Simulation summary

DFT-r2SCAN gives NaPdF6 (R-3) a volume of 14 Å³/atom.
DFT-r2SCAN predicts that Co3PtN (Pm-3m) has a density of 11.77 g/cm³, a cohesive energy of 4.97 eV/atom and a states at Fermi level of 0.855 per eV per atom.